Simulation summary

Within PBEsol, the band of the O-H stretch of weakly hydrogen-bonded OH bonded to Si (one mode per cell) at the reacting site after the step O-Mo(NMe2)3* → O-MoH(NMe2)2* + MeN=CH2 (earlier: Mo(NMe2)4 binds at O-H and loses NMe2 as HNMe2) on hydroxylated α-cristobalite SiO2(101) (single silanols, 4.9 OH/nm²) (in-plane cell area of 1.6 nm²) (remark: the product may have lower forms) is found to have a mean length of the stretching bonds of 1.006 Å.